formula & space group & case & theory & result \\
\hline
Pt3 Se7 Te1 Zr1 & P3m1, No. 156 & at 0.5 GPa & HSE06+D3(BJ) & calculated band gap 0.00 eV \\
Al1 Ba1 O4 Sc1 & Imma, No. 74 & - & SevenNet-0 (machine-learned potential) & formation energy -2.89 eV/atom \\